First-principles data

Q: What does RPBE//PBE0-D3(BJ) give for the gas-phase reaction Al(Me-amd)(C2H5)2 → AlH(Me-amd)(C2H5) + C2H4 (Me-amd: N,N'-dimethylacetamidinate) (remark: the same calculation in ωB97M-V missed its lab check on main-group barriers)?
A: The ΔH‡_298 (single step) is 187.8 kJ mol⁻¹.

Q: What does rev-vdW-DF2 give for a single N-for-Ta substitution in the uppermost atomic plane of Ta(110) (optimized geometry has N off its nominal site) (remark: this method missed its lab check on pure metals)?
A: The ΔE for host + NH₃(g) → host with N in place of one Ta + 3/2 H₂(g) + Ta(s) is -0.61 eV and the segregation energy ΔE_seg referenced to a like site 4.6 Å beneath the surface (negative values favour this site) is -1.27 eV.

Q: What does rev-vdW-DF2 with HSE06 band edges give for Mn on Ga's site in CuAu-ordered GaAlAs2 (P-4m2) (an ordered alloy, with the pure elements as reservoirs) (remark: not checked against measurements)?
A: The formation energy for E_F in the middle of the band gap is 1.12 eV and the favoured charge state with the Fermi energy at the middle of the band gap is -1 e.

Task: estimate the transition-state theory on CCSD(T)//PBE0-D3(BJ) result for the gas-phase reaction Ga(iPr-amd) + H2O → Ga(OH) + HiPr-amd (iPr-amd: N,N'-diisopropylacetamidinato) (remark: not checked against measurements; the saddle lies below the separated products; the reactants first form a complex; the barrier from the reactants' complex may be much higher).
Answer: common logarithm of the pseudo-unimolecular rate constant in s⁻¹ at 200 °C with the co-reactant at 100 Pa 2.4, common logarithm of the pseudo-unimolecular rate constant in s⁻¹ at 300 °C with the co-reactant at 100 Pa 2.2 and common logarithm of the pseudo-unimolecular rate constant in s⁻¹ at 400 °C with the co-reactant at 100 Pa 2.1

Task: estimate the rev-vdW-DF2 result for Al(acac)Cl adsorbed on Al/Rh-terminated RhAl(110) (acac: acetylacetonate).
Answer: net atoms-in-molecules (AIM) charge of the adsorbate -0.57 e, work-function difference between the surface with and without the adsorbate, one adsorbate per 1.01 nm² -0.16 eV and maximum harmonic vibrational wavenumber of the adsorbate 3036 cm^-1

Task: estimate the rev-vdW-DF2 result for the loss of one H atom from adsorbed SiH(CH₃)₂ to the Cu(111) surface, leaving Si(CH₃)₂* and H* (remark: this method missed its lab check).
Answer: forward barrier E_a,fwd, referenced to the adsorbed reactant 0.34 eV

Q: What does r²SCAN give for Zrᵢ in monoclinic ZrO₂ (P2₁/c) (ground-state structure at each charge state q) (remark: not checked against measurements)?
A: The (+3/+2) CTL above the VBM is 2.85 eV, the dε(+3/+2)/dP, referenced to the VBM is -18 meV/GPa and the pressure derivative of the (+3/+2) level depth below the conduction-band minimum is 18 meV/GPa.

Q: What does HSE give for substitutional In on the W site in freestanding 2H-WSe₂ monolayer (remark: not checked against measurements)?
A: The formation energy when neutral (from solid In and bcc W) is 4.28 eV.

Q: What does scalar-relativistic CCSD(T) give for the Ca–Nb pair (neutral atoms, isolated) (lowest state found, impact parameter b = 0, vs. E_cm) (remark: not checked against measurements; less sure, as one determinant describes the pair poorly)?
A: The minimum internuclear distance at a collision energy of 1 eV is 2.135 Å and the minimum internuclear distance at a collision energy of 3 eV is 1.887 Å.

Task: estimate the rev-vdW-DF2 result for the reaction Ru(Me-amd)2* + O* → Ru(Me-amd)* + CH3NC(CH3)(O)NCH3* on Ru(10-15) (Me-amd: N,N'-dimethylacetamidinate) (remark: this method puts whole depositions too far uphill).
Answer: reaction energy E_rxn, non-interacting separate adsorbates 0.98 eV

Task: estimate the LAK ΔSCF on r²SCAN geometries result for an O atom (of a hydroxyl; neighbours Ga at 1.89 Å (which has 4 O), Ga at 2.19 Å (5 O); H at 0.999 Å; 1.0 Å from the defect) at an O vacancy holding two H (charge +2; as one H on metal and a hydroxyl; the missing O was bonded to 1 In, 2 Ga and 1 Zn; nearest metals Ga at 1.7 Å, Ga at 2.2 Å, In at 2.4 Å, Zn at 2.5 Å and Zn at 3.6 Å) in In-Ga-Zn oxide (amorphous, 1:2:1 metal atomic ratio) (remark: a learned potential made the glass; without the cell's charged background, about 0.2 eV higher per unit of positive charge).
Answer: O 1s chemical shift in binding energy, referenced to the average of all O sites in the defect-free film 0.98 eV

Task: estimate the r²SCAN result for an O atom (bonded to 2 In and 1 Ga; 3.22 Å from the defect) at an O vacancy (charge +2; the missing O was bonded to 2 In and 1 Ga; nearest metals In at 2.5 Å, In at 2.6 Å, Ga at 2.6 Å, Ga at 3.2 Å and Zn at 3.2 Å) in amorphous InGaZnO₄ cooled from the melt at 3 K/ps (remark: such values missed their lab check; a learned potential made the glass).
Answer: NQCC C_Q for ¹⁷O 4.89 MHz and electric field gradient asymmetry parameter 0.59

Task: estimate the ωB97M-V/C-PCM//B3LYP-D4 result for the aqueous cleavage of the P-O bond of PH(O)(OCH2CH3)-OCH2CH3 by acid hydrolysis with H3O⁺ (3 further explicit waters, etchant at 1 mol/L, associative path) (remark: this method missed its lab check; a lower path may exist; probably too high, as the hydronium must stay beside the bond).
Answer: Gibbs free energy barrier at 25 °C (largest rise from the reactants or any preceding minimum) 116.1 kJ mol⁻¹ and log10 of the reaction rate per bond in 1/s from the Eyring equation at 25 °C with 1 M etchant -7.5

Task: estimate the PBEsol on rescaled r²SCAN geometries result for brittle cleavage along a (111) sheet of Os solutes occupying Al lattice sites in Al (Fm3̄m) (Os coverage 3.63 atoms nm⁻² or 1 per 4 primitive 1×1 cells, no net cell charge, cleavage through a 2.30 Å interlayer gap) (remark: not checked against measurements).
Answer: Griffith work of fracture after relaxation (both fracture surfaces together) 2.27 J m-2

Task: estimate the HSE result for the Σ19 (532)[-111] symmetric tilt grain boundary in diamond-cubic Ge (remark: not checked against measurements; a lower structure may exist; the cut leaves faces that lie above the crystal's plain ones; may depend on the cell's size).
Answer: work of separation into two free surfaces 1.75 J m-2

Task: estimate the TASK on r²SCAN geometries result for tetragonal SnO₂ (P42/mnm) doped with 5.7×10²⁰ cm⁻³ Nb (2.08% of the Sn sites) (periodically repeated neutral dopants, lattice constants fixed at the undoped r2SCAN values, no SOC) (remark: not checked against measurements; dopant states pin the Fermi level, so the carrier count is an estimate).
Answer: E_F − E_C 0.656 eV

Q: What does r²SCAN + T-matrix and Boltzmann transport give for Fe on Si's site in 4H-SiC (P63mc) (4H polytype, hexagonal (h) Si site, charge -1, 5 unpaired electrons, no free-carrier scattering, 1e20 defects/cm³, averaged over directions) (remark: this method missed its lab check on dopants that give free carriers; the defect's scattering is probably a little low; leaves out scattering by the defect's spin or reorientation)?
A: The lattice thermal conductivity κ_L at 300 K including only the force-constant perturbation of the defect is 318 W/m-K.

Task: estimate the r²SCAN + Boltzmann transport with a constant relaxation time result for Mg₂Ga₅ intermetallic (I4/mmm) (r²SCAN geometry) (remark: this method missed its lab check on Hall coefficients for a constant mean free path; a component's sign depends on the scattering that is assumed).
Answer: low-field ordinary Hall constant at 295 K for a field applied along the a direction (positive if hole-like) 5.53 ×10⁻¹⁰ m³/C, ordinary weak-field Hall coefficient at 295 K with the field along the c axis (negative for electron-like carriers) 1.49 ×10⁻¹⁰ m³/C and orientationally averaged weak-field ordinary Hall coefficient at 295 K 4.18 ×10⁻¹⁰ m³/C

Task: estimate the r²SCAN with semicore states result for a Ga atom (bonded to 4 O at 1.78 to 1.88 Å) in Ga₂O₃ in the amorphous phase (quenched, defect-free, sample ID 2) (remark: such values missed their lab check; a learned potential made the glass).
Answer: ⁷¹Ga NMR quadrupolar coupling parameter C_Q 23.8 MHz

Q: What does RPBE//rev-vdW-DF2 give for the reaction AlCpCl* → Al(Cp)* + Cl* on Al-terminated Al3Ti(110) (remark: this method puts whole depositions too far uphill)?
A: The reaction energy E_rxn, non-interacting separate adsorbates is 0.06 eV.

Q: What does rev-vdW-DF2 give for the H-elimination step cyclo[CH₂CH₂CH₂CH₂CH₂CH₂CH₂CH]* → cyclo[CH₂CH₂CH₂CH₂CH₂CH₂CHCH]* + H* on an IrAl(110) slab with Al/Ir termination (remark: this method missed its lab check)?
A: The forward barrier E_a,fwd, referenced to the adsorbed reactant is 0.55 eV.

Task: estimate the r²SCAN+rVV10 result for the reaction P-O + HF → P-F + H-O of one molecule with one P-O bond in P-doped amorphous SiO2 (PSG) with eight Si atoms for every P atom (simulation cell Si₃₂P₄O₇₄) (for one 1.55 Å bond taken as typical, with O (linking 1 P and 1 Si at 147°) displaced from the attacked P (4-fold coordinated by O)) (remark: barely checked against measurements; the glass is a bond-switching model; other bonds change too; probably about 0.2 eV too low, to judge by coupled cluster on molecules; the highest of 3 saddles; the H passes by way of another atom; a higher saddle may lie on the way).
Answer: transition state energy E_TS (referenced to the free gas and pristine glass) 0.82 eV and barrier height from the molecule's lowest-energy configuration adjacent to the bond 1.49 eV

Q: What does PBEsol on r²SCAN+rVV10 geometries give for Sc substituting for Hf at the 180° domain wall on (010) in ferroelectric orthorhombic (Pca2_1) HfO₂ (defect of charge -1 at (0, 0, 0) in paraelectric parent coordinates, one per 53 Å² of Pbca-like wall, tetragonal pattern inverted, polar layers unshifted) (remark: not checked against measurements; uncorrected for its images' field, which can attract the wall)?
A: The defect–domain-wall binding energy (positive = attractive) is 0.017 eV and the magnitude of the energy change of the defect from one domain to the other is 0.000 eV.

Task: estimate the r²SCAN+rVV10 result for Ca-substituted perovskite BaZrO₃ (4 Ca on Ba sites per 8 formula units) (one quasi-random cell, stress-free, space group Pm) (remark: not checked against measurements).
Answer: ECoN(Ca) 6.3, maximum Ca displacement from the ideal position 0.39 Å, avg. bond distance for Zr 2.101 Å, shortest Zr–X bond (X = any bonded atom) 2.057 Å, ECoN(Zr) 6 and maximum Zr displacement from the ideal position 0.11 Å